DFT results

MnCr2Se6 (C2/m) / r²SCAN+rVV10 / elastic constant C11: 51.7 GPa / elastic constant C12: 34.1 GPa / elastic constant C13: 34.3 GPa / elastic constant C22: 105 GPa / elastic constant C23: 27.7 GPa / elastic constant C33: 92.1 GPa
NbV4Mo3 (Pmmm) / r2SCAN / intensity reflection coefficient at 450 nm: 56 % / intensity reflection coefficient at 550 nm: 61 % / intensity reflection coefficient at 633 nm: 60 % / intensity reflection coefficient at 650 nm: 60 %
CsErO7P2 (No. 14) / r2SCAN (remark: 4f levels left out) / theoretical E_g: 5.92 eV
C4H4Al2Br6N2 (No. 14) / r²SCAN+rVV10 / avg. Bader vol. (Al): 5.0 Å3 / avg. Bader vol. (C): 10.4 Å3 / avg. Bader vol. (N): 13.8 Å3 / avg. Bader vol. (H): 5.6 Å3 / avg. Bader vol. (Br): 42.1 Å3